Calculated properties

Cu2Al5 [C2/m] was studied in HISS, where its V/N equals 14.9 Å3/atom. Y6AlGaSe4 [C2/m] was studied in rMS-RPBEl (remark: doubtful: it includes the strain energy of another functional's geometry), where its ΔE_mix vs. Immm Y3GaSe2 and Immm Y3AlSe2 equals 1.483 meV/atom. Within r²SCAN, Cs2AuF [Cmcm] is found to have a calculated electronic band gap of 0.50 eV. Ca2PtAuP2 [Amm2] was studied in GGA-PBEsol, where its electronic DOS in a window of about ±0.4 eV centered on the Fermi energy equals 0.297 states/eV per atom and its maximum zone-centre vibrational frequency of the computational cell equals 370.6 1/cm.